DFT results

When Zn3RhZr2 in R-3m is calculated with DFT (r2SCAN), the slope of ln(magnetic moment) vs. ln(volume) is 2.39 and the bulk modulus B is 134 GPa. When NiCu4 in R-3m is calculated with DFT (r2SCAN), the slope of ln(magnetic moment) vs. ln(volume) is 2.96 and the bulk modulus B is 175 GPa. When Ni7Mn2Y3 in R-3m is calculated with DFT (r2SCAN), the slope of ln(magnetic moment) vs. ln(volume) is 0.70 and the bulk modulus B is 125 GPa. When Cu4Zr3Mg in I4/mmm is calculated with DFT (r2SCAN), the slope of ln(magnetic moment) vs. ln(volume) is 0.94 and the bulk modulus B is 115 GPa. When Cd23Th6 in Fm-3m is calculated with DFT (r2SCAN), the slope of ln(magnetic moment) vs. ln(volume) is -0.24 and the bulk modulus B is 71.8 GPa. We ran DFT (r2SCAN) on Co2LaSi in Cmcm and found that its slope of ln(magnetic moment) vs. ln(volume) is 2.01 and its bulk modulus B is 103 GPa. We ran DFT (r2SCAN) on PtV3Zr2 in P63/mmc and found that its slope of ln(magnetic moment) vs. ln(volume) is 15.0 and its bulk modulus B is 155 GPa. When Ta4MnS10 in R3m is calculated with r2SCAN+rVV10, the slope of ln(magnetic moment) vs. ln(volume) is 0.65 and the bulk modulus B is 37.3 GPa.